{"compound": "BLiSe2", "space_group": "I-42d, tetragonal", "method": "GGA-PBEsol", "theoretical minimum direct band gap [eV]": 1.815}
{"compound": "BGaN2", "space_group": "R3m, rhombohedral", "method": "HSE", "theoretical minimum direct band gap [eV]": 4.385}
{"compound": "Pb3S8Sn3Zn2", "space_group": "Cm, monoclinic", "method": "GGA-PBEsol", "density [g cm⁻³]": 6.250, "mean nearest-neighbor separation [angstrom]": 2.668, "unit-cell parameter a [angstrom]": 26.66, "cell length b [angstrom]": 3.886, "lattice parameter c [angstrom]": 7.047, "β angle of the conventional unit cell [deg]": 96.51}
{"compound": "AsW", "space_group": "Cmcm, orthorhombic", "method": "r²SCAN", "cell volume per atom [Å³/atom]": 15.9}